Computed values

* WMoGeSi3 (space group P4mm): PET-OMat-S (machine-learned potential) volume 14 Å³ per atom
* Cu6 Ir3 Pt1 (space group P-6m2, no. 187): GGA-PBEsol volume 13 Å³ per atom
* Tl3SbS3 (space group R3m), +2.25% uniaxial strain along [11-20]: GGA-PBEsol volume 27 Å³ per atom
* Sr2TiSnO6 (space group P4/mmm): PW91 volume 13 Å³ per atom